Calculated properties

compound  space group  case  theory  remark  result  experimental value
Ag₁₀InSn  C2/m, no. 12  +1.5% (001) biaxial strain  DFT-r2SCAN  -  lowest optical phonon at the zone centre (negative if imaginary) 39.03 cm⁻¹  -
ScTi₂InC  P4/mmm, no. 123  -  PET-OMat-S (machine-learned potential)  -  elastic constant C44 79.40 GPa; Poisson's ratio (Hill average) 0.206; longitudinal speed of sound in a polycrystal 6.766 km/s; transverse speed of sound in a polycrystal 4.118 km/s; elastic Debye temperature 532.7 K  -
Cu₂ZnSnSe₂Te₂  Fmm2, no. 42  -  DFT-PBEsol  -  formation energy -0.25 eV/atom  -
Pd₅Li  Cmmm, no. 65  -  SevenNet-l3i5 (machine-learned potential)  -  volume 15.1 Å³/atom  -
H₂I₃  Fdd2, no. 43  -  DFT (LDA)  -  formation energy -0.33 eV/atom  -
wurtzite GaP  -  +3.6% (101̄0) biaxial strain  DFT-r2SCAN  -  energy relative to the unstrained cell 29.79 meV/atom; mean in-plane stress, positive in tension 6.308 GPa  -
NaBO₂  Cmc2₁, no. 36  under uniaxial strain of -1.5% in the [010] direction  HSE06+BSE  -  binding energy of the lowest direct exciton 1.369 eV; energy of the lowest bright exciton 4.485 eV; refractive index at 589 nm with excitons 1.580  unstrained NaBO2 (R-3c): refractive index = 1.57 (at 589 nm, middle principal value)
MnBi₂  Pnnm, no. 58  -  DFT-r2SCAN  not the ground state  net magnetic moment 1.13 μB/atom  -
Na₄Cd₂S₂TeSe  Cm, no. 8  -  PET-OMat-S (machine-learned potential)  -  shear modulus (Hill average) 12.92 GPa; Young's modulus (Hill average) 33.43 GPa; highest zone-centre vibration of the computed cell 264.1 cm⁻¹; Poisson's ratio (Hill average) 0.293; longitudinal speed of sound in a polycrystal 3.423 km/s; transverse speed of sound in a polycrystal 1.851 km/s  -
GaBrI₂  P1̄, no. 2  at 2 GPa  MS-PBEl  -  calculated band gap 2.09 eV  -
Mg₃RhCu₂  P4/mmm, no. 123  -  r2SCAN+SOC  -  volume 15.1 Å³/atom  -
NaLi₂YP₂  P3̄m1, no. 164  lattice parameters set to NaLi₂YAs₂ values  DFT-r2SCAN  -  calculated smallest direct gap 1.741 eV  -